Computed values

Q: What does r²SCAN+rVV10 give for a 3-atom Ag cluster on the bare TiC(100) surface (most stable horizontal arrangement)?
A: The shortest intracluster Ag–Ag distance is 2.70 angstrom, the shortest adsorbate–C(surface) distance is 2.19 angstrom, the overall charge state of the cluster from Bader charge analysis is 0.13 e, the net Hirshfeld spin moment of the cluster is 0.0 μB and the cluster–support adhesion energy, E<sub>adh</sub> (gas-phase cluster fixed in the adsorbed geometry as reference, positive for binding) is 4.09 eV.

Q: What does r²SCAN+rVV10 give for the clean α-Al<sub>2</sub>O<sub>3</sub>(0001) surface with an adsorbed Ag_3 cluster (most stable three-dimensional or standing geometry)?
A: The shortest intracluster Ag–Ag distance is 2.61 angstrom, the shortest adsorbate–O(surface) distance is 2.32 angstrom, the overall charge state of the cluster from Bader charge analysis is 0.02 e, the net Hirshfeld spin moment of the cluster is 0.7 μB and the cluster–support adhesion energy, E<sub>adh</sub> (gas-phase cluster fixed in the adsorbed geometry as reference, positive for binding) is 2.34 eV.

Task: estimate the r²SCAN+rVV10 result for Ag_6 cluster on monolayer MoS<sub>2</sub> (most stable three-dimensional or standing geometry).
Answer: shortest intracluster Ag–Ag distance 2.70 angstrom, shortest adsorbate–S(surface) distance 2.56 angstrom, overall charge state of the cluster from Bader charge analysis 0.54 e, net Hirshfeld spin moment of the cluster 0.0 μB and cluster–support adhesion energy, E<sub>adh</sub> (gas-phase cluster fixed in the adsorbed geometry as reference, positive for binding) 2.59 eV

Task: estimate the r²SCAN+rVV10 result for a 4-atom Ag cluster on bare wurtzite ZnO(10-10) (lowest flat-lying form).
Answer: shortest intracluster Ag–Ag distance 2.63 angstrom, shortest adsorbate–O(surface) distance 2.27 angstrom, overall charge state of the cluster from Bader charge analysis 0.44 e, net Hirshfeld spin moment of the cluster 0.0 μB and cluster–support adhesion energy, E<sub>adh</sub> (gas-phase cluster fixed in the adsorbed geometry as reference, positive for binding) 4.15 eV

Q: What does r²SCAN+rVV10 give for a 6-atom Ag cluster on the bare GaN(10-10) surface (most stable horizontal arrangement)?
A: The shortest intracluster Ag–Ag distance is 2.72 angstrom, the shortest adsorbate–N(surface) distance is 2.20 angstrom, the overall charge state of the cluster from Bader charge analysis is 0.41 e, the net Hirshfeld spin moment of the cluster is 0.9 μB and the cluster–support adhesion energy, E<sub>adh</sub> (gas-phase cluster fixed in the adsorbed geometry as reference, positive for binding) is 5.47 eV.

Task: estimate the r²SCAN+rVV10 result for a 4-atom Ag cluster on the bare, p(2×2)-reconstructed Ge(100) surface with buckled dimers (most stable horizontal arrangement).
Answer: shortest intracluster Ag–Ag distance 2.74 angstrom, shortest adsorbate–Ge(surface) distance 2.67 angstrom, overall charge state of the cluster from Bader charge analysis 0.32 e, net Hirshfeld spin moment of the cluster 0.0 μB and cluster–support adhesion energy, E<sub>adh</sub> (gas-phase cluster fixed in the adsorbed geometry as reference, positive for binding) 6.12 eV

Task: estimate the r²SCAN+rVV10 result for a 6-atom Ag cluster on W(110) (lowest flat-lying form).
Answer: shortest intracluster Ag–Ag distance 2.85 angstrom, shortest adsorbate–W(surface) distance 2.70 angstrom, overall charge state of the cluster from Bader charge analysis -1.14 e, net Hirshfeld spin moment of the cluster 0.0 μB and cluster–support adhesion energy, E<sub>adh</sub> (gas-phase cluster fixed in the adsorbed geometry as reference, positive for binding) 11.46 eV

Q: What does r²SCAN+rVV10 give for a 4-atom Ag cluster on Ta(110) (lowest heaped or upright form)?
A: The shortest intracluster Ag–Ag distance is 2.73 angstrom, the shortest adsorbate–Ta(surface) distance is 2.74 angstrom, the overall charge state of the cluster from Bader charge analysis is -1.20 e, the net Hirshfeld spin moment of the cluster is 0.0 μB and the cluster–support adhesion energy, E<sub>adh</sub> (gas-phase cluster fixed in the adsorbed geometry as reference, positive for binding) is 8.53 eV.

Q: What does r²SCAN+rVV10 give for a 5-atom Ag cluster on the bare TaC(100) surface (most stable three-dimensional or standing geometry)?
A: The shortest intracluster Ag–Ag distance is 2.69 angstrom, the shortest adsorbate–C(surface) distance is 2.45 angstrom, the overall charge state of the cluster from Bader charge analysis is -0.28 e, the net Hirshfeld spin moment of the cluster is 0.0 μB and the cluster–support adhesion energy, E<sub>adh</sub> (gas-phase cluster fixed in the adsorbed geometry as reference, positive for binding) is 6.08 eV.

Task: estimate the r²SCAN+rVV10 result for Ag_3 cluster on monolayer WSe<sub>2</sub> (most stable three-dimensional or standing geometry).
Answer: shortest intracluster Ag–Ag distance 2.60 angstrom, shortest adsorbate–Se(surface) distance 2.62 angstrom, overall charge state of the cluster from Bader charge analysis 0.28 e, net Hirshfeld spin moment of the cluster 0.4 μB and cluster–support adhesion energy, E<sub>adh</sub> (gas-phase cluster fixed in the adsorbed geometry as reference, positive for binding) 1.53 eV

Q: What does r²SCAN+rVV10 give for a 6-atom Ag cluster on the bare, p(2×2)-reconstructed Si(100) surface with buckled dimers (most stable horizontal arrangement)?
A: The shortest intracluster Ag–Ag distance is 2.75 angstrom, the shortest adsorbate–Si(surface) distance is 2.51 angstrom, the overall charge state of the cluster from Bader charge analysis is 0.02 e, the net Hirshfeld spin moment of the cluster is 0.0 μB and the cluster–support adhesion energy, E<sub>adh</sub> (gas-phase cluster fixed in the adsorbed geometry as reference, positive for binding) is 9.82 eV.

Q: What does r²SCAN+rVV10 give for a 5-atom Ag cluster on 4H-SiC(0001), with one H on each top Si atom (lowest heaped or upright form)?
A: The shortest intracluster Ag–Ag distance is 2.66 angstrom, the shortest adsorbate–H(surface) distance is 2.06 angstrom, the overall charge state of the cluster from Bader charge analysis is 0.03 e, the net Hirshfeld spin moment of the cluster is 0.8 μB and the cluster–support adhesion energy, E<sub>adh</sub> (gas-phase cluster fixed in the adsorbed geometry as reference, positive for binding) is 0.92 eV.

Task: estimate the r²SCAN+rVV10 result for a 6-atom Ag cluster on monolayer h-BN (lowest heaped or upright form).
Answer: shortest intracluster Ag–Ag distance 2.65 angstrom, shortest adsorbate–N(surface) distance 2.97 angstrom, overall charge state of the cluster from Bader charge analysis 0.05 e, net Hirshfeld spin moment of the cluster 0.0 μB and cluster–support adhesion energy, E<sub>adh</sub> (gas-phase cluster fixed in the adsorbed geometry as reference, positive for binding) 1.16 eV

Q: What does r²SCAN+rVV10 give for silver cluster containing 4 atoms, supported on copper(111) (most stable horizontal arrangement)?
A: The shortest intracluster Ag–Ag distance is 2.80 angstrom, the shortest adsorbate–Cu(surface) distance is 2.53 angstrom, the overall charge state of the cluster from Bader charge analysis is -0.06 e, the net Hirshfeld spin moment of the cluster is 0.0 μB and the cluster–support adhesion energy, E<sub>adh</sub> (gas-phase cluster fixed in the adsorbed geometry as reference, positive for binding) is 6.68 eV.

Q: What does r²SCAN+rVV10 give for a 3-atom Ag cluster on Ru(0001), with a full layer of H in fcc hollows (most stable horizontal arrangement)?
A: The shortest intracluster Ag–Ag distance is 2.71 angstrom, the shortest adsorbate–H(surface) distance is 2.08 angstrom, the overall charge state of the cluster from Bader charge analysis is 0.45 e, the net Hirshfeld spin moment of the cluster is 0.0 μB and the cluster–support adhesion energy, E<sub>adh</sub> (gas-phase cluster fixed in the adsorbed geometry as reference, positive for binding) is 4.09 eV.

Task: estimate the GGA-PBEsol result for silver cluster containing 6 atoms, supported on titanium(0001) (most stable three-dimensional or standing geometry) (remark: the program warned about an electronic state; the slab's magnetism may be an artefact).
Answer: shortest intracluster Ag–Ag distance 2.76 angstrom, shortest adsorbate–Ti(surface) distance 2.66 angstrom, net Hirshfeld spin moment of the cluster 0.0 μB and cluster–support adhesion energy, E<sub>adh</sub> (gas-phase cluster fixed in the adsorbed geometry as reference, positive for binding) 10.61 eV

Task: estimate the r²SCAN+rVV10 result for Ag3 adsorbed on single-layer 1T-HfS<sub>2</sub> (most stable horizontal arrangement).
Answer: shortest intracluster Ag–Ag distance 2.66 angstrom, shortest adsorbate–S(surface) distance 2.51 angstrom, overall charge state of the cluster from Bader charge analysis 0.67 e, net Hirshfeld spin moment of the cluster 0.0 μB and cluster–support adhesion energy, E<sub>adh</sub> (gas-phase cluster fixed in the adsorbed geometry as reference, positive for binding) 2.47 eV

Task: estimate the r²SCAN+rVV10 result for a 4-atom Ag cluster on α-cristobalite SiO<sub>2</sub>(101) at 4.9 F nm⁻² (most stable three-dimensional or standing geometry).
Answer: shortest intracluster Ag–Ag distance 2.57 angstrom, shortest adsorbate–O(surface) distance 2.57 angstrom, overall charge state of the cluster from Bader charge analysis 0.10 e, net Hirshfeld spin moment of the cluster 0.0 μB and cluster–support adhesion energy, E<sub>adh</sub> (gas-phase cluster fixed in the adsorbed geometry as reference, positive for binding) 0.72 eV

Task: estimate the r²SCAN+rVV10 result for a 6-atom silver cluster supported on bare β-Si<sub>3</sub>N<sub>4</sub>(0001) (most stable horizontal arrangement) (remark: the surface is metastable, as it has a lower form; the flat form isn't level).
Answer: shortest intracluster Ag–Ag distance 2.69 angstrom, shortest adsorbate–Si(surface) distance 2.48 angstrom, overall charge state of the cluster from Bader charge analysis 0.86 e, net Hirshfeld spin moment of the cluster 0.0 μB and cluster–support adhesion energy, E<sub>adh</sub> (gas-phase cluster fixed in the adsorbed geometry as reference, positive for binding) 7.56 eV

Task: estimate the r²SCAN+rVV10 result for silver cluster containing 3 atoms, supported on iridium(111) (most stable three-dimensional or standing geometry).
Answer: shortest intracluster Ag–Ag distance 2.66 angstrom, shortest adsorbate–Ir(surface) distance 2.74 angstrom, overall charge state of the cluster from Bader charge analysis 0.32 e, net Hirshfeld spin moment of the cluster 0.0 μB and cluster–support adhesion energy, E<sub>adh</sub> (gas-phase cluster fixed in the adsorbed geometry as reference, positive for binding) 5.07 eV

Task: estimate the GGA-PBEsol result for Ag_2/c-TaN(100) (clean surface, distorted cubic substrate) (most stable three-dimensional or standing geometry) (remark: a soft, vacancy-free slab, unlike the real crystal).
Answer: shortest intracluster Ag–Ag distance 2.53 angstrom, shortest adsorbate–N(surface) distance 2.16 angstrom, overall charge state of the cluster from Bader charge analysis -0.23 e, net Hirshfeld spin moment of the cluster 0.0 μB and cluster–support adhesion energy, E<sub>adh</sub> (gas-phase cluster fixed in the adsorbed geometry as reference, positive for binding) 1.42 eV

Q: What does r²SCAN+rVV10 give for a 2-atom Ag cluster on bare NiSi(010), in the setting Pnma, whose b is the shortest axis (most stable structure found, including reactions with the surface) (remark: may include a change of the surface itself; it reacts with the surface, and a lower structure may well be missing; the thin slab distorts; the surface is metastable, as it has a lower form)?
A: The shortest intracluster Ag–Ag distance is 2.93 angstrom, the shortest adsorbate–Si(surface) distance is 2.47 angstrom, the overall charge state of the cluster from Bader charge analysis is -0.08 e, the net Hirshfeld spin moment of the cluster is 0.0 μB and the cluster–support adhesion energy, E<sub>adh</sub> (gas-phase cluster fixed in the adsorbed geometry as reference, positive for binding) is 4.87 eV.

Task: estimate the r²SCAN+rVV10 result for a 6-atom Ag cluster on bare GaAs(110) (lowest heaped or upright form).
Answer: shortest intracluster Ag–Ag distance 2.66 angstrom, shortest adsorbate–As(surface) distance 2.53 angstrom, overall charge state of the cluster from Bader charge analysis 0.15 e, net Hirshfeld spin moment of the cluster 0.0 μB and cluster–support adhesion energy, E<sub>adh</sub> (gas-phase cluster fixed in the adsorbed geometry as reference, positive for binding) 5.01 eV

Q: What does r²SCAN+rVV10 give for a 6-atom Ag cluster on TiN(111), with a full layer of NH in the places of the next N (lowest flat-lying form) (remark: an idealized termination)?
A: The shortest intracluster Ag–Ag distance is 2.68 angstrom, the shortest adsorbate–H(surface) distance is 2.43 angstrom, the overall charge state of the cluster from Bader charge analysis is -0.08 e, the net Hirshfeld spin moment of the cluster is 0.0 μB and the cluster–support adhesion energy, E<sub>adh</sub> (gas-phase cluster fixed in the adsorbed geometry as reference, positive for binding) is 1.73 eV.